{"formula": "amorphous InGaZnO_x (In/Ga/Zn molar ratio 3/1/2)", "case": "Zn atom (bonded to 4 O and 1 H; to 4 O without the defect; 2.05 Å from the defect) at an O vacancy holding one H (charge -1; as H on metal; the missing O was bonded to 1 In and 3 Zn; nearest metals Zn at 1.7 Å, Zn at 1.9 Å, In at 2.0 Å, Zn at 2.1 Å and Zn at 3.3 Å)", "xc": "DFT (r2SCAN)", "remark": "not checked against measurements; a learned potential made the glass; it may ionize in a larger cell; metals trap two of the electrons, and in HSE06 such forms are almost never as stable as charge +1; without the cell's charged background, about 0.2 eV higher per unit of positive charge; with the core hole its sign may differ", "Zn 1s XPS binding energy shift (initial-state approximation) referenced to the mean of all Zn sites in the defect-free film [eV]": 0.21, "initial-state ΔBE(Zn 1s) vs. the same atom without the defect [eV]": 0.10}